Compound	Symmetry	Case	Functional	Remark	Result	measured
monoclinic Pb3GeSe4	No. 6	Pm site ordering	rVV10	-	theoretical band gap 0.26 eV	-
tetragonal Li2ZnGeO4	No. 121	-	r²SCAN	-	atomic volume 10.6 Å^3/atom	-
Ta5Mn4Co	P4/mmm	-	HLE17	-	net spin moment 0.56 μB per atom	-
monoclinic Cu5Ge	No. 12	biaxially strained by -1.2% in the (100) plane	PBEsol	-	density of electronic states g(E) within roughly 0.2 eV on either side of the Fermi level 0.296 states/eV per atom; E(ε) − E(0) 2.703 meV per atom; mean biaxial stress (tension positive) -3.001 GPa	-
SrLa3Mg4	P4/mmm	-	PBEsol	-	density of electronic states g(E) within roughly 0.2 eV on either side of the Fermi level 1.034 states/eV per atom; G_Hill 19.43 GPa; modulus of elasticity (Hill average) 48.53 GPa; C11 69.30 GPa; C12 0.32 GPa; C13 27.10 GPa	-
KSrP	P4/nmm	-	PBEsol	-	extinction coefficient k at 193 nm 0.932	-
tetragonal LaMn2Sn2	No. 139	-	PBEsol	-	ρ 7.314 g cm⁻³; ⟨d_NN⟩ 2.784 angstrom; a-axis lattice constant 4.394 angstrom; cell length c 11.44 angstrom; ⟨d⟩ from the La site to its 16 NNs 3.511 angstrom	-
rhombohedral K5AgAs2	No. 166	-	HSE06	-	formation energy from the elements -0.40 eV/atom	-
hexagonal La3MnSb5	No. 193	keeping the La3TiSb5 lattice	r²SCAN	-	theoretical band gap 0.00 eV	-
greenockite (CdS)	-	ε_[1-100] = +1%, uniaxial	rSCAN	-	effective mass of electrons 0.14 m_0	unstrained CdS (wurtzite, P63mc): electron mass 0.21 m_e (300 K)
ZrRhAl5	P4/mmm	-2.4% biaxial strain in the (100) plane, other dimensions held	r²SCAN	-	density of electronic states g(E) within roughly 0.2 eV on either side of the Fermi level 0.288 states/eV per atom; mean biaxial stress (tension positive) -8.587 GPa	-
Zn4SSePo2	I-42m	+2% uniaxial strain along [110]	PBEsol	-	E(ε) − E(0) 1.915 meV per atom; applied uniaxial stress (σ > 0 for tension) 1.267 GPa	-
rhombohedral CdHgZn3Se5	No. 160	-	HSE06	-	theoretical band gap 1.12 eV	-
LiLuCl4	I41/a	-	PBEsol	doubtful	reciprocal of the direction-averaged inverse hole effective mass 1.825 m_0	-
tetragonal WNi4Al3	No. 139	ε_[001] = -1%, uniaxial	r²SCAN	-	density of electronic states g(E) within roughly 0.2 eV on either side of the Fermi level 0.478 states/eV per atom; E(ε) − E(0) 0.489 meV per atom; applied uniaxial stress (σ > 0 for tension) -1.483 GPa	-
tetragonal Li5PTe	No. 123	keeping the Li5PSe lattice	HSE12	-	effective mass of electrons 0.41 m_0	-
orthorhombic C2H3P	No. 36	-	r²SCAN+rVV10	-	reciprocal of the direction-averaged inverse hole effective mass 2.152 m_0	-
orthorhombic N	No. 20	at 2 gigapascals	HSE06+BSE	-	binding energy of the lowest Q = 0 exciton 5.501 eV; photon energy of the first optically allowed exciton resonance 7.590 eV; photon energy at which the absorption coefficient reaches 10 μm⁻¹ 7.554 eV; R at 589 nm 3.754 %; n at 589 nm 1.481	N2 (solid) at ambient pressure: refractive index 1.22 (4 K)
rhombohedral ordered Cd0.8Zn0.2S	No. 160	-	r²SCAN	-	effective mass of electrons 0.16 m_0	-
CaZrTeO6	P312	-	PET-OMat-S (machine-learned potential)	without LO-TO splitting	top zone-centre optical mode 647 cm-1	-
monoclinic Cu5Au5Sn2	No. 3	at 10 gigapascals	PBEsol	-	theoretical band gap 0.00 eV	-
hexagonal Ti4PbSb	No. 187	-	SevenNet-l3i5 (machine-learned potential)	-	formation energy from the elements -0.23 eV/atom	-
tetragonal Ni2CdZn2Se5	No. 119	-	optB88-vdW	-	theoretical band gap 0.00 eV	-
cubic BaTiO3	-	-	HSE06	doubtful: it includes the strain energy of another functional's geometry	formation energy from the elements -3.27 eV/atom	BaTiO3 (tetragonal, P4mm): formation enthalpy -3.402 eV/atom